First-principles data

formula	space group	system	method	remark	result
Li2IrSi3	P63/mmc, hexagonal	-	BLYP	-	electronic DOS in a window of about ±0.4 eV centered on the Fermi energy 0.295 states/eV per atom
BaCaMg	I4mm	Ag substituting for Mg, 1 in 9	r²SCAN	-	electronic DOS in a window of about ±0.4 eV centered on the Fermi energy 1.015 states/eV per atom
Zr6AuGa	Pm-3, cubic	neutral zirconium on the gold site (ZrAu), 32 atoms per supercell	r2SCAN+D3(BJ)-ATM	-	electronic DOS in a window of about ±0.4 eV centered on the Fermi energy 1.003 states/eV per atom
W13Cr3	Amm2, orthorhombic	-	HSE	-	electronic DOS in a window of about ±0.4 eV centered on the Fermi energy 0.361 states/eV per atom
Y2Zn6Ge3	P31m, trigonal	neutral interstitial germanium (Ge_i), 33 atoms per supercell	DFT-LDA	-	electronic DOS in a window of about ±0.4 eV centered on the Fermi energy 0.237 states/eV per atom
Ti2NbAl9	Immm	-	optB88-vdW	-	electronic DOS in a window of about ±0.4 eV centered on the Fermi energy 0.372 states/eV per atom
ZrPt5Zn4	P4/mmm, tetragonal	neutral platinum monovacancy (VPt) (site 2 of 3), 40 atoms per supercell	GGA-PBEsol	-	electronic DOS in a window of about ±0.4 eV centered on the Fermi energy 0.366 states/eV per atom
FeAl	Pm-3m, cubic	platinum dopant on an iron site (PtFe), x_Pt = 6.25%	r²SCAN	doubtful: the cells may be in different spin or electronic states, so their differences needn't come from the stated change	electronic DOS in a window of about ±0.4 eV centered on the Fermi energy 0.727 states/eV per atom; spin polarization near E_F -51.34 %; net spin magnetization integrated over the cell 18.04 μ_B; largest atomic spin magnetic moment 2.190 μ_B
Ti5Nb3C4	Cm, monoclinic	-	SOGGA	-	electronic DOS in a window of about ±0.4 eV centered on the Fermi energy 0.673 states/eV per atom
CrPd14Ag	P4/mmm, tetragonal	neutral palladium monovacancy (VPd) (site 4 of 5), 32 atoms per supercell	HSE	-	electronic DOS in a window of about ±0.4 eV centered on the Fermi energy 0.607 states/eV per atom; spin polarization near E_F -57.88 %; net spin magnetization integrated over the cell 0.362 μ_B; largest atomic spin magnetic moment 3.551 μ_B
La2Zn3GaGe4	P-4m2, tetragonal	-	r²SCAN	-	electronic DOS in a window of about ±0.4 eV centered on the Fermi energy 0.311 states/eV per atom
Ag9Ge2O8I	C2/m	N substituting for O (site 3 of 3), 1 in 16	r2SCAN+D3(BJ)-ATM+SOC	-	electronic DOS in a window of about ±0.4 eV centered on the Fermi energy 0.294 states/eV per atom
ZrPdIn2	P4/mmm, tetragonal	cadmium dopant on an indium site (CdIn), sublattice concentration 1/16	GAM	-	electronic DOS in a window of about ±0.4 eV centered on the Fermi energy 0.489 states/eV per atom
RuPt7Al8	Pm-3m, cubic	-	GGA-PBEsol	doubtful	electronic DOS in a window of about ±0.4 eV centered on the Fermi energy 0.402 states/eV per atom; mixing energy relative to RuAl and PtAl in the Pm-3m structure -16.49 meV/atom
Zr2Ti2VN5	R-3m, rhombohedral	hafnium dopant on a zirconium site (Hf_Zr), sublattice concentration 1/8	HSE	doubtful: the cells may differ in a second way, such as a distortion that only some of them made, so their differences needn't come from the stated change	electronic DOS in a window of about ±0.4 eV centered on the Fermi energy 0.308 states/eV per atom
MnFe2Ni3	P4/mmm, tetragonal	copper dopant on a nickel site (CuNi) (site 3 of 4), x_Cu = 8.33%	r²SCAN	-	electronic DOS in a window of about ±0.4 eV centered on the Fermi energy 0.600 states/eV per atom; spin polarization near E_F -31.48 %; net spin magnetization integrated over the cell 43.14 μ_B; largest atomic spin magnetic moment 3.433 μ_B
La4PdAg3	P4/mmm, tetragonal	cadmium dopant on a palladium site (CdPd), sublattice concentration 1/4	HSE12	-	electronic DOS in a window of about ±0.4 eV centered on the Fermi energy 0.619 states/eV per atom
MnFeCo4Ni4	Pmm2	-	HSE	doubtful: it relaxed to a cell whose proportions differ from the given one's by over 8%	electronic DOS in a window of about ±0.4 eV centered on the Fermi energy 0.326 states/eV per atom; spin polarization near E_F -31.53 %; largest atomic spin magnetic moment 3.926 μ_B; mixing energy relative to MnFe5Ni4 and MnCo5Ni4 in the Pmmm structure 33.67 meV/atom
Zr2Ti4NbN7	R-3m	Sn substituting for Ti (site 2 of 2), 8.33% Sn	optB88-vdW	-	electronic DOS in a window of about ±0.4 eV centered on the Fermi energy 0.418 states/eV per atom
Sc2BiSbS4	C2, monoclinic	-	HSE	-	electronic DOS in a window of about ±0.4 eV centered on the Fermi energy 0.130 states/eV per atom
TiTa2Mo5	I4/mmm, tetragonal	-	SG4	-	electronic DOS in a window of about ±0.4 eV centered on the Fermi energy 0.825 states/eV per atom
NbPt6Sn	P4/mmm	neutral Pt vacancy (next to 4 Nb and 8 Pt), 32-atom cell	GGA-PBEsol	-	electronic DOS in a window of about ±0.4 eV centered on the Fermi energy 0.573 states/eV per atom
Sr3Ag8Sn	Cm	neutral Ag vacancy (site 1 of 4), 36-atom cell	BEEF-vdW	-	electronic DOS in a window of about ±0.4 eV centered on the Fermi energy 0.423 states/eV per atom
CoPd	P3m1, trigonal	iridium dopant on a cobalt site (IrCo) (site 3 of 3), x_Ir = 16.7%	HISS	doubtful: the cells may be in different spin or electronic states, so their differences needn't come from the stated change	electronic DOS in a window of about ±0.4 eV centered on the Fermi energy 0.388 states/eV per atom; spin polarization near E_F -46.57 %; net spin magnetization integrated over the cell 13.17 μ_B; largest atomic spin magnetic moment 2.360 μ_B